Computed values

UO2Cl2·H2O in #11 was studied in r2SCAN+rVV10, where its crystallographic density Dx equals 4.44 g/cm3, its energy relative to competing phases equals 6 meV/atom and its cohesive energy equals 4.78 eV atom⁻¹.

Within r²SCAN, RhPtNaO4 in #10 (without spin polarization) is found to have a crystallographic density Dx of 7.27 g/cm3 and a cohesive energy of 4.40 eV atom⁻¹.

Within GGA-PBEsol, InPd8B in #164 is found to have a crystallographic density Dx of 11.27 g/cm3, an energy relative to competing phases of 23 meV/atom and a density of states at the Fermi level of 0.71 per eV per atom.

Within r²SCAN, Hg2Cu2Nb in #139 is found to have a crystallographic density Dx of 12.12 g/cm3, an energy relative to competing phases of 172 meV/atom, a cohesive energy of 2.87 eV atom⁻¹ and a density of states at the Fermi level of 0.56 per eV per atom.

Be2NF in P-4m2 was studied in r2SCAN+rVV10, where its crystallographic density Dx equals 2.72 g/cm3 and its cohesive energy equals 5.29 eV atom⁻¹.

Within r²SCAN, Ta3ReSb12O32 in P1 is found to have a crystallographic density Dx of 7.04 g/cm3, an energy relative to competing phases of 13 meV/atom and a cohesive energy of 4.99 eV atom⁻¹.

Within r²SCAN, PaThCN in #123 is found to have a crystallographic density Dx of 11.92 g/cm3, an energy relative to competing phases of 33 meV/atom and a cohesive energy of 7.28 eV atom⁻¹.

Within r2SCAN+rVV10, TaLiB3 in #166 is found to have a crystallographic density Dx of 7.13 g/cm3, an energy relative to competing phases of 24 meV/atom, a cohesive energy of 6.34 eV atom⁻¹ and a density of states at the Fermi level of 0.21 per eV per atom.